DFT results

monoclinic AgInP2O7 (space group P2_1/c, No. 14)
functional: r2SCAN
hole mass (at 16° from c): 7.5 m_e
hole mass (along b): 11 m_e
hole mass (at 16° from the normal to the bc plane): 20 m_e

rhombohedral Ni3Rh3S8 (space group R-3m, No. 166)
functional: r2SCAN
largest spin moment within a sphere: 0.60 μB

monoclinic Tl2Ac2US6 (space group C2/m, No. 12)
functional: r2SCAN+rVV10
nearest neighbours (U–S): 2.72 Å
nearest neighbours (Ac–S): 2.96 Å
nearest neighbours (Tl–S): 3.18 Å

rock-salt LuSe (space group Fm-3m)
functional: r2SCAN
permittivity at 633 nm (ε1): -6.3
permittivity at 633 nm (ε2): 3.1

monoclinic NiSbTe (space group P2_1/c, No. 14)
functional: r2SCAN
resistivity times mean free path along worst axis: 20.9 ×10⁻¹⁶ Ω m²

C11H12N2O3S (space group P-1)
functional: r2SCAN+rVV10
mean electron mass: 18.00 electron masses

monoclinic C9H13NO4 (space group Cc, No. 9)
functional: r2SCAN+rVV10
energy above hull: 138 meV/atom
cohesive energy: 4.71 eV/atom
density: 1.46 g/cm³

tetragonal RhIrIn2 (space group P4/mmm, No. 123)
functional: r2SCAN
interband ε2 (3 eV): 13
interband ε2 (5 eV): 6.1

tetragonal MoRh4Zn3 (space group P4/mmm, No. 123)
functional: r2SCAN
bulk modulus: 217 GPa

monoclinic Cu4Zn2Ga3 (space group C2/m, No. 12)
functional: r2SCAN
states at the Fermi level: 0.27 per eV per atom

rhombohedral NbPo2 (space group R3m, No. 160)
functional: r2SCAN+rVV10
field gradient Vzz (Nb): -7.64 ×10²¹ V/m²
field gradient's asymmetry (Nb): 0.00
quadrupole coupling size (Nb): 59.1 MHz
highest NQR line (Nb): 9.85 MHz

hexagonal Ag2Ta2(P2O7)3 (space group P6_3/m, No. 176)
functional: r2SCAN
computed band gap: 2.1 eV

tetragonal Ni9Sn2Ge (space group P4/mmm, No. 123)
functional: r2SCAN
nearest neighbours (Ni–Ge): 2.48 Å
nearest neighbours (Ni–Ni): 2.48 Å
nearest neighbours (Ni–Sn): 2.58 Å

orthorhombic BaSbO2At (space group Cmcm, No. 63)
functional: HSE06
computed band gap: 3.4 eV

orthorhombic TiVW2 (space group Immm, No. 71)
functional: r2SCAN
unscreened plasma energy of free electrons: 5.18 eV
least unscreened plasma energy over polarisations: 4.24 eV
lowest plasmon: 10.54 eV
plasmonic quality −ε1/ε2 at 633 nm: 0.01
sunlight absorbed by an opaque piece: 37 %
daylight through a 10 nm film: 21 %

Sc2WC2 (space group C2/c)
functional: r2SCAN
bulk modulus: 158 GPa

Zr2Te (space group C2/m)
functional: r2SCAN+rVV10
mean Bader basin volume (Zr): 20.1 Å³
mean Bader basin volume (Te): 34.3 Å³

tetragonal Cs3Np2OCl10 (space group I4/mmm, No. 139)
functional: r2SCAN+rVV10
energy of formation: -2.4 eV per atom

tetragonal TiNb4Mo5 (space group P4/mmm, No. 123)
functional: r2SCAN
energy of formation: -0.1 eV per atom

monoclinic CsRb(O2)Cl (space group Cm, No. 8)
functional: r2SCAN+rVV10
nearest neighbours (O–O): 1.33 Å
nearest neighbours (Rb–O): 2.90 Å
nearest neighbours (Cs–O): 3.03 Å
nearest neighbours (Rb–Cl): 3.28 Å

monoclinic Y2Mn4Zn3C3 (space group C2/c, No. 15)
functional: r2SCAN
electrons per atom (filled shells, Y 4d): 2.4
band centre from the Fermi level (filled shells, Y 4d): -2.81 eV
electrons per atom (filled shells, Mn 3d): 5.7
band centre from the Fermi level (filled shells, Mn 3d): -2.80 eV
electrons per atom (filled shells, Zn 3d): 10
band centre from the Fermi level (filled shells, Zn 3d): -7.33 eV

orthorhombic LaAg2Al (space group Pnma, No. 62)
functional: r2SCAN
electrons per atom (filled shells, Al 3p): 2.5
band centre from the Fermi level (filled shells, Al 3p): -2.24 eV

triclinic AuIrF6 (space group P-1, No. 2), 193Ir Mössbauer spectrum
functional: r2SCAN+rVV10
isomer shift against Ir metal (Ir): -1.51 mm/s

orthorhombic Ca2Bi3 (space group Immm, No. 71)
functional: r2SCAN+rVV10
shear modulus: 16.9 GPa
Young's modulus: 44.7 GPa
Poisson ratio: 0.33
density: 7.38 g/cm³
hydrostatic bulk modulus: 42.2 GPa
universal anisotropy index: 2.7